How well do first-principles methods describe TbTlS2 (R-3m)?

Lattice constant a. Calculations give 3.97 Å with PBEsol. Measurements give 4.07 Å (alpha-NaFeO2 type).

Lattice constant c. Calculations give 22.07 Å with PBEsol. Experiment gives 22.37 Å (alpha-NaFeO2 type).